When the reaction Si-H* + MoOCl4 → Si-(MoOCl4·H)* on Si(100)-(2×1) with one Si–NH<sub>2</sub> and one Si–H per dimer and all Si–NH<sub>2</sub> sites along the same edge of the row (1.18 nm² cell) is calculated with optB88-vdW//r²SCAN+rVV10 (remark: r2SCAN+rVV10 missed its lab check on barriers), the transition-state energy referenced to the reactants at infinite separation is -0.51 eV. When the reaction MoCl5 → MoCl4* + Cl* at a full inhibitor layer of phenol (bound by phenol → C6H5O* + ½ H2; 2.7 per nm²) on bare W(110) slab (1.48 nm² cell) is calculated with r²SCAN+rVV10 (remark: the inhibitors move aside, over an unknown barrier), the Bader net atomic charge of the reacting Mo at the saddle point is 1.13 e and the Bader net atomic charge of the reacting Cl at the saddle point is -0.59 e. When the reaction O-H* + RuO4 → O-RuO3(OH)* on OH-covered m-HfO<sub>2</sub>(-111) (terminal hydroxyls: 2.3 nm⁻², bridging hydroxyls: 2.3 nm⁻²) (1.31 nm² cell) is calculated with HSE06-D3(BJ)//r²SCAN+rVV10 (remark: not checked against measurements; other bonds change too; the reference surface relaxed to a lower form; the surface rearranged as it relaxed), the reaction energy before product desorption, relative to the separated reactants is -0.76 eV. We ran transition-state theory on r²SCAN+rVV10 on (ethylcyclopentadienyl)(pyrrolyl)ruthenium adsorbed on bare TiN(100) surface (1.16 nm² cell, gas at 10 Pa) (remark: not checked against measurements; a lower, reacted state exists) and found that its lg θ<sub>eq</sub> for molecular adsorption at 250 °C, with no reactions considered is 0.0. When the reaction O-H* + Ir(MeCp)(chd) → O-Ir(MeCp)(chd·H)* (Ir(MeCp)(chd) = (1,3-cyclohexadiene)(methylcyclopentadienyl)iridium) at a full inhibitor layer of (dimethylamino)trimethylsilane (bound by SiMe3(NMe2) + H* → SiC3H9* + C2H7N; 0.7 per nm²) on SiOCH, modeled as methylated amorphous SiO<sub>2</sub> with 2.8 Si-CH<sub>3</sub> and 1.4 OH per nm² (1.45 nm² cell) is calculated with optB88-vdW//r²SCAN+rVV10 (remark: not checked against measurements; one patch of a glass that a learned potential made; the slab may have a lower form), the transition-state energy referenced to the reactants at infinite separation is 0.92 eV, the activation barrier relative to the adsorbed state is 1.81 eV, the increase in TS energy caused by the inhibitor, relative to the uninhibited surface, each at its best site is 0.64 eV and the reaction energy before product desorption, relative to the separated reactants is -0.36 eV. We ran transition-state theory on rev-vdW-DF2//r²SCAN+rVV10 on the reaction O-H* + InMe3 → O-InMe2* + CH4 (InMe3 = trimethylindium) at a full inhibitor layer of aniline (bound by aniline + OH* → C6H6N* + H2O; 4.5 per nm²), less one molecule per cell, on amorphous Al2O3 with 7.2 OH per nm² (1.11 nm² cell, gas at 10 Pa) (remark: not checked against measurements; one patch of a glass that a learned potential made; the slab has a lower form; with estimated vibrations) and found that its Arrhenius activation energy at 250 °C, relative to the adsorbed state is 1.34 eV, its log10 of the forward rate constant from the adsorbed state (s⁻¹) at 250 °C is 0.2, its log10 of the reverse rate constant in s⁻¹ at 250 °C is -3.2 and its base-10 logarithm of the reactive sticking coefficient, 250 °C is -11.4. We ran transition-state theory on rev-vdW-DF2//r²SCAN+rVV10 on the reaction [C8H17O3P]H* + Hf(NMe2)4 → [C8H17O3P]Hf(NMe2)3* + HNMe2 (Hf(NMe2)4 = tetrakis(dimethylamido)hafnium) at a full inhibitor layer of octylphosphonic acid (bound by OctPO3H2 → PC8H18O3* + ½ H2; 5.7 per nm²), less one molecule per cell, on bare Ru(0001) (1.57 nm² cell, gas at 10 Pa) (remark: not checked against measurements; a lower path may exist; from a constrained structure, not a true saddle; the final products' energy is unknown; the reference layer relaxed to a lower form; with estimated vibrations) and found that its lg(r<sub>net</sub> / s⁻¹) per site, competing pathways excluded, T = 150 °C is -70.8, its lg(r<sub>net</sub> / s⁻¹) per site, competing pathways excluded, T = 250 °C is -58.5 and its lg(r<sub>net</sub> / s⁻¹) per site, competing pathways excluded, T = 350 °C is -50.2. When the reaction Co(CO)3(NO) → Co(CO)2(NO)* + CO* at a full inhibitor layer of aniline (bound by aniline → C6H6N* + ½ H2; 5.4 per nm²) on bare Cu(111) slab (1.48 nm² cell, gas at 10 Pa) is calculated with transition-state theory on optB88-vdW//r²SCAN+rVV10 (remark: not checked against measurements; a surface atom is drawn up, over an unknown barrier; an unconfirmed saddle; with estimated vibrations), the Arrhenius activation energy at 250 °C, relative to the adsorbed state is 2.10 eV, the log10 of the forward rate constant from the adsorbed state (s⁻¹) at 250 °C is -7.7, the log10 of the reverse rate constant in s⁻¹ at 250 °C is 12.2 and the log10 of the site-normalized forward reaction rate in s⁻¹ at 250 °C, treating the reaction as irreversible is -17.6.